compound & space group & theory & remark & energy of mixing from RhAl and PdAl in the Pm-3m structure [meV/atom] \\
\hline
PdRh$_2$Al$_3$ & P$\bar{3}$m1 & PBEsol & doubtful: the cell and its end members may not have kept one structure & 44.53 \\